Calculations on amorphous indium zinc oxide (5:1 In:Zn) with one O replaced by F (at the oxygen site whose three bonds to indium measured 2.04, 2.11 and 2.15 Å before defect formation) with hybrid DFT (HSE06) (remark: a learned potential made the glass; not checked against measurements; one site in one model) yield a Fermi level, counted upwards from the conduction band minimum, at which the ion takes two electrons and parts into a neutral O vacancy and a distant ion (charge +1) of 0.92 eV.
Calculations on amorphous gallium zinc oxide (2:1 Ga:Zn) with one O replaced by F (O site originally coordinated by two Ga at 1.83 and 1.84 Å and one Zn at 2.02 Å) with DFT (r2SCAN) (remark: a learned potential made the glass; not checked against measurements; one site in one model) yield a Fermi level, counted upwards from the conduction band minimum, at which the ion takes two electrons and parts into a neutral O vacancy and a distant ion (charge +1) of 0.41 eV.
With DD-PBE0, we obtain for fluorine substituting for oxygen in amorphous indium gallium zinc oxide (In:Ga:Zn = 2:1:2) (O site originally coordinated by two Ga at 1.78 and 1.91 Å and one In at 2.15 Å) (remark: a learned potential made the glass; not checked against measurements; one site in one model) a Fermi level, counted upwards from the conduction band minimum, at which the ion takes two electrons and parts into a neutral O vacancy and a distant ion (charge +1) of 0.32 eV.
Calculations on amorphous indium zinc oxide (1:3 In:Zn) with one O replaced by Cl (in place of an O atom that was bonded to two Zn (1.92, 2.15 Å) and two In (2.17, 2.43 Å)) with HSE06 (relaxed in HSE06) (remark: a learned potential made the glass; not checked against measurements; one site in one model; includes a lasting rearrangement of the glass) yield a Fermi level, counted upwards from the conduction band minimum, at which the ion takes two electrons and parts into a neutral O vacancy and a distant ion (charge +1) of 0.83 eV.
With hybrid DFT (HSE06), we obtain for fluorine substituting for oxygen in amorphous indium gallium zinc oxide (In:Ga:Zn = 1:3:6) (O site originally coordinated by three In (2.12, 2.29, 2.41 Å) and one Zn (2.15 Å)) (remark: a learned potential made the glass; not checked against measurements; one site in one model) a Fermi level, counted upwards from the conduction band minimum, at which the ion takes two electrons and parts into a neutral O vacancy and a distant ion (charge +1) of 0.41 eV.
With hybrid DFT (HSE06), we obtain for F on O's site in amorphous In-Ga oxide (In:Ga = 1:2) (mean over sites) (remark: a learned potential made the glass; not checked against measurements) a Fermi level, counted upwards from the conduction band minimum, at which the ion takes two electrons and parts into a neutral O vacancy and a distant ion (charge +1) of 0.43 eV.
With DFT (r2SCAN), we obtain for chlorine substituting for oxygen in amorphous indium gallium zinc oxide (In:Ga:Zn = 3:2:1) (where the host O had bonds of 1.82 Å to Ga, 1.88 Å to Zn and 2.14 Å to In) (remark: a learned potential made the glass; not checked against measurements; one site in one model) a Fermi level, counted upwards from the conduction band minimum, at which the ion takes two electrons and parts into a neutral O vacancy and a distant ion (charge +1) of 0.58 eV.
With HSE06 (relaxed in HSE06), we obtain for fluorine substituting for oxygen in amorphous indium gallium zinc oxide (In:Ga:Zn = 2:1:1) (first shell of the O site before the defect is introduced: Ga at 1.87 Å, In at 2.05 and 2.14 Å) (remark: a learned potential made the glass; not checked against measurements; one site in one model) a Fermi level, counted upwards from the conduction band minimum, at which the ion takes two electrons and parts into a neutral O vacancy and a distant ion (charge +1) of 0.51 eV.
With DD-PBE0, we obtain for amorphous indium zinc oxide (2:1 In:Zn) with one O replaced by Cl (at the oxygen position bound to indium at 2.11, 2.14 and 2.16 Å and to zinc at 2.39 Å before defect formation) (remark: a learned potential made the glass; not checked against measurements; one site in one model) a Fermi level, counted upwards from the conduction band minimum, at which the ion takes two electrons and parts into a neutral O vacancy and a distant ion (charge +1) of 0.67 eV.
With DFT (r2SCAN), we obtain for fluorine substituting for oxygen in amorphous indium gallium zinc oxide (In:Ga:Zn = 1:1:2) (O site originally coordinated by Ga (1.83 Å) and three Zn (1.95, 1.97 and 2.05 Å)) (remark: a learned potential made the glass; not checked against measurements; one site in one model) a Fermi level, counted upwards from the conduction band minimum, at which the ion takes two electrons and parts into a neutral O vacancy and a distant ion (charge +1) of 0.50 eV.
With DD-PBE0, we obtain for F on O's site in amorphous InGaZnO4 (cooled at 270 K/ps) (at an O site originally bonded to Ga at 1.82 Å, In at 2.13 Å, In at 2.18 Å) (remark: a learned potential made the glass; not checked against measurements; one site in one model) a Fermi level, counted upwards from the conduction band minimum, at which the ion takes two electrons and parts into a neutral O vacancy and a distant ion (charge +1) of 0.04 eV.
Calculations on chlorine substituting for oxygen in amorphous indium gallium zinc oxide (In:Ga:Zn = 4:2:3) (averaged over sites) with hybrid DFT (HSE06) (remark: a learned potential made the glass; not checked against measurements; some of the neutral vacancies are shallow in r2SCAN, and may ionise in a larger cell) yield a Fermi level, counted upwards from the conduction band minimum, at which the ion takes two electrons and parts into a neutral O vacancy and a distant ion (charge +1) of 0.53 eV.
With DFT (r2SCAN), we obtain for F on O's site in amorphous In-Zn oxide (In:Zn = 1:2) (at an O site originally bonded to Zn at 1.95 Å, Zn at 1.98 Å, In at 2.17 Å, In at 2.28 Å) (remark: a learned potential made the glass; not checked against measurements; one site in one model; may include the glass's own relaxation) a Fermi level, counted upwards from the conduction band minimum, at which the ion takes two electrons and parts into a neutral O vacancy and a distant ion (charge +1) of 1.10 eV.